First-principles data

a single Rh adatom at a close-packed step of Al(100); transition-state theory on r2SCAN+rVV10 (remark: this method missed its lab check on barriers; the adatom is metastable, as it's lower once it enters or rearranges the surface; the prefactor is assumed, and may be tenfold off; only a scale, as the barrier is under 3 kT); step-down rate per path via exchange with a step-edge atom at 25 °C 2e+12 s⁻¹; step-down rate per path via exchange with a step-edge atom at 100 °C 2e+12 s⁻¹; step-down rate per path via exchange with a step-edge atom at 250 °C 2.1e+12 s⁻¹; step-down rate per path via exchange with a step-edge atom at 400 °C 2.1e+12 s⁻¹